Simulation summary

Compound & Space group & Case & Functional & Remark & Result \\
\hline
Ge & Fd$\bar{3}$m & ordered alloy formed by replacing 1 out of every 16 Ge atoms with P, neutral Ge$_{15}$P supercell, space group R3m, uniaxial tension along [111], all other stress components relaxed & RPBE & not checked against measurements; earlier instabilities weren't tested & ideal tensile strength (ITS, first local maximum in true stress) 9.29 GPa; critical engineering strain ε$_{c}$ at peak tensile stress 16.3 %; ideal tensile strength change (σ$_{alloy}$ − σ$_{host}$)/σ$_{host}$ -14.8 % \\
W & Pm$\bar{3}$n & A15 structure, uniaxial tension along [111], all other stress components relaxed & r²SCAN & this method missed its lab check; the functionals may not fail in the same way & ideal tensile strength (ITS, first local maximum in true stress) 31.0 GPa; ratio of theoretical strength to Young's modulus (σ$_{th}$/E) 0.106 \\